Computed values

* a single Rh adatom on monolayer MoS2: r2SCAN+rVV10 closest S separation at the diffusion saddle point (lowest-barrier hop) 2.22 Å, height above the topmost atom of the clean surface at the saddle point of the lowest-barrier hop 1.40 Å, Bader partial charge at the lowest-barrier hop's transition state 0.32 e, magnitude of the adatom's Hirshfeld spin moment at the transition state of the lowest-barrier hop 0.85 μ_B